DFT results

compound, case, method, remark, electron affinity [eV]
indium monotelluride, "ultrathin sheet, at the lattice parameters of InSe", PBEsol, -, 3.74
MgSnSSe, "ultrathin sheet, under an in-plane biaxial strain of +2.25%", r2SCAN, doubtful, 4.31
ordered HfSe0.75Te1.25, ultrathin sheet, r2SCAN, -, 4.74
MoWS3Se, "ultrathin sheet, +2% in-plane uniaxial strain perpendicular to the shortest lattice vector, other dimensions fixed", r2SCAN, doubtful, 4.53
MoWS3Te, "ultrathin sheet, under an in-plane biaxial strain of +1.6%", WC, doubtful, 4.74
As5P, ultrathin sheet, WC, doubtful, 3.83
Mo2S2SeTe, "ultrathin sheet, under an in-plane biaxial strain of +2.4%", PBEsol, doubtful, 4.51
ScTeCl, ultrathin sheet, r2SCAN, doubtful, 4.52
SnInBiTe4, sheet, HSEsol, doubtful, 4.85